[r2SCAN+U+rVV10] RbNiRhBr6 [#149]: Rh–Br nearest-neighbor distance = 2.49 angstrom, Ni–Br nearest-neighbor distance = 2.55 angstrom, Rb–Br nearest-neighbor distance = 3.37 angstrom
[DFT-r2SCAN] Ba2Pd6InAs [R-3m]: Pd–As nearest-neighbor distance = 2.43 angstrom, Pd–In nearest-neighbor distance = 2.65 angstrom, Ba–Pd nearest-neighbor distance = 3.31 angstrom
[DFT-r2SCAN] SrVNiAs2 [#119]: Ni–As nearest-neighbor distance = 2.41 angstrom, V–As nearest-neighbor distance = 2.41 angstrom, Sr–As nearest-neighbor distance = 3.32 angstrom
[DFT-r2SCAN] Sc5AuGa2 [#140]: first-neighbor distance r(Ga–Ga) = 2.50 angstrom, Sc–Ga nearest-neighbor distance = 2.78 angstrom, Sc–Au nearest-neighbor distance = 2.96 angstrom